Calculated properties

Formula	Space group	Case	Method	Result	expt.
Ca2Al2O5	Ima2	-	r2SCAN	ρ 3.51 g/cc; decomposition energy (negative if stable) -1 meV/atom; E_coh 6.15 eV per atom	density 3.481 g/cm³ (X-ray density)
Zn2SiO4-III	Pnma	-	HSE06	calculated E_g^dir 4.71 eV	Zn2SiO4 (willemite, R-3): band gap 5.4 eV
Pt5Ge	C2/m	-	r2SCAN	bulk elastic modulus 232 GPa	-
Ag2HgGeTe3Se	Cm	temperature: 300	Boltzmann equation in the hybrid HSE06	mean ratio of phonon linewidth to phonon frequency at 300 K from the Boltzmann equation with HSE06 force constants 7.46 %; ratio of coherences' conductivity κ_C to total lattice thermal conductivity at 300 K (Boltzmann equation, HSE06) 19.93 %	-
R-niobium pentoxide	-	-	MPB, on r2SCAN with the gap of HSE06	min. wavelength for anomalous dispersion (negative β_2) in a waveguide 646 nm	-
thortveitite-type scandium disilicate	-	-	HSE06	static dielectric constant 10	-
K3BrCl2	Immm	-	BSE on r2SCAN	Cl K-edge XLD 0.02 Mb; redshift of the first chlorine K-edge peak from the conduction band onset by the Bethe-Salpeter equation 0.3 eV	-
NiMn2Ti3(PO4)6	R3	-	r2SCAN+U	shear modulus G 60 GPa; Young's modulus of elasticity 156 GPa	-